Stillinger-Weber (force field) predicts that CdZn<sub>3</sub>Se<sub>3</sub>Te (P3m1) has a bulk modulus of 67 GPa.
rVV10 predicts that Al4Se4BrClI2 (P1) has a bulk modulus of 16 GPa.
SevenNet-0 (machine-learned potential) gives HfTiWPd (P4mm) a bulk modulus of 167 GPa.
PET-OMat-S+D3(BJ) (machine-learned potential) predicts that CaLu<sub>2</sub>O<sub>4</sub> (Fd-3m) has a bulk modulus of 125 GPa.
LDA predicts that Al3P2As (P3m1) has a bulk modulus of 85 GPa.
PBEsol gives TiNb<sub>2</sub>Sb (P4<sub>2</sub>/mmc) a bulk modulus of 167 GPa.
HSEsol predicts that MgYPt<sub>4</sub> (F-43m) has a bulk modulus of 189 GPa.
PET-OMat-S (machine-learned potential) gives BeAl2Te2Se2 (P1) a bulk modulus of 38 GPa.
PET-MAD-S 1.6 (machine-learned potential) predicts that GaAl<sub>4</sub>P<sub>2</sub>As<sub>3</sub> (Imm2) has a bulk modulus of 71 GPa.
PBEsol predicts that Zr<sub>3</sub>Ti<sub>3</sub>Mn<sub>2</sub>CoPd<sub>3</sub> (Cmm2) (remark: doubtful: it relaxed to a cell whose proportions differ from the given one's by over 8%) has a bulk modulus of 167 GPa.
PBEsol predicts that WCo<sub>3</sub>Al<sub>2</sub> (P4/mmm) has a bulk modulus of 230 GPa.
PBEsol gives Sc<sub>2</sub>Au<sub>2</sub>CuZnAl<sub>2</sub> (P-4m2) a bulk modulus of 120 GPa.
PBEsol predicts that TaPd (P4/nmm) has a bulk modulus of 228 GPa.
LDA gives La4Se3O (Pm-3m) a bulk modulus of 90 GPa.
PBEsol predicts that TiTa<sub>2</sub>W<sub>3</sub> (P-3m1) has a bulk modulus of 244 GPa.
PET-OMat-S (machine-learned potential) gives AgCuSb2 (Amm2) a bulk modulus of 56 GPa.
HSEsol gives InAuSn (F-43m) a bulk modulus of 79 GPa.
PBEsol predicts that Cs2Be2PAs (P-6m2) has a bulk modulus of 42 GPa.
PBEsol predicts that Zr2PtPd (Amm2) has a bulk modulus of 166 GPa.
r2SCAN predicts that Sc<sub>4</sub>P<sub>3</sub>Se (Pm-3m) has a bulk modulus of 102 GPa.
r2SCAN predicts that BaCa<sub>3</sub>Pd (Pm-3m) has a bulk modulus of 24 GPa.
PET-MAD-S 1.6 (machine-learned potential) gives TlHCl (I4/mmm) a bulk modulus of 4 GPa.
MACE-MPA-0 (machine-learned potential) gives Ca<sub>4</sub>Mn<sub>4</sub>Sn<sub>3</sub>Ge (I4mm) (remark: not the ground state) a bulk modulus of 40 GPa.
PET-OMat-S (machine-learned potential) gives Ir<sub>2</sub>RhCu (P4mm) a bulk modulus of 243 GPa.
HSE06 predicts that PtPdAgMg (Pmmm) has a bulk modulus of 132 GPa.
PET-OMat-S (machine-learned potential) predicts that CdZn<sub>6</sub>S<sub>7</sub> (R3m) has a bulk modulus of 66 GPa.
SevenNet-0 (machine-learned potential) gives KNaAl<sub>2</sub>Si<sub>2</sub> (P4mm) a bulk modulus of 22 GPa.
SevenNet-l3i5 (machine-learned potential) predicts that YCuSnSe3 (Ama2) has a bulk modulus of 32 GPa.
PBEsol predicts that Ba2CdTe2F2 (P-4m2) has a bulk modulus of 43 GPa.
HISS gives MoGeSi (I4mm) a bulk modulus of 220 GPa.
vdW-DF2 predicts that NaAlP2Se3S3 (P1) has a bulk modulus of 24 GPa.
r2SCAN gives VGe<sub>2</sub> (I4/mmm) a bulk modulus of 146 GPa.